DFT results

Task: estimate the r2SCAN+rVV10 result for the (100) tetragonal BiLi7S2 surface in P4_12_12, tetragonal.
Answer: surface energy 0.54 J/m²

Q: What does r²SCAN give for the (12-32) rhombohedral Ba4Zr3O12Te surface in R3m, rhombohedral?
A: The surface energy is 1.01 J/m².

Q: What does r²SCAN give for the (103) surface of Ru3Si4 in I4122?
A: The surface energy is 1.06 J/m².

Q: What does r²SCAN give for the (011) surface of Hg2Nb2O7 in Ima2 (remark: perhaps lowered by a distortion)?
A: The surface energy is 0.86 J/m².

Q: What does r²SCAN give for the (001) scheelite-type WBaO4 surface in I4_1/a, tetragonal?
A: The surface energy is 0.45 J/m².

Q: What does r²SCAN give for the (30-31) Ni3Sn-type AlLa3 surface in P6_3/mmc, hexagonal?
A: The surface energy is 0.85 J/m².

Task: estimate the r²SCAN result for the (001) orthorhombic CuAg31S16 surface in Amm2, orthorhombic.
Answer: surface energy 0.28 J/m²

Task: estimate the r²SCAN result for the (001) tetragonal Zr2HfS surface in P4_2/n, tetragonal.
Answer: surface energy 1.58 J/m²

Task: estimate the r²SCAN result for the (121) orthorhombic DyLaO3 surface in Pnma, orthorhombic.
Answer: surface energy 1.14 J/m²

Q: What does r2SCAN+rVV10 give for the (111) tetragonal CuHfSb2 surface in I-42d, tetragonal (remark: perhaps lowered by a distortion)?
A: The surface energy is 0.15 J/m².

Q: What does r²SCAN give for the (021) surface of La4GeN2 in Cmcm (remark: perhaps lowered by a distortion)?
A: The surface energy is 0.72 J/m².

Q: What does r2SCAN+rVV10 give for the (001) tetragonal ZnBiO2F surface in P4mm, tetragonal?
A: The surface energy is 0.81 J/m².

Task: estimate the r2SCAN+rVV10 result for the (221) monoclinic Bi2Na6O surface in C2/c, monoclinic (remark: perhaps lowered by a distortion).
Answer: surface energy 0.41 J/m²

Q: What does r²SCAN give for the (20-21) surface of Mn2CoAs3 in P63/mmc?
A: The surface energy is 1.07 J/m².

Q: What does r²SCAN give for the (01-12) rhombohedral Zr15HgPb16O48 surface in R3, rhombohedral (remark: perhaps lowered by a distortion)?
A: The surface energy is 0.86 J/m².

Q: What does r²SCAN give for the (111) cubic Sc2Pt2O7 surface in Fd-3m, cubic (remark: may be polar)?
A: The surface energy is 1.78 J/m².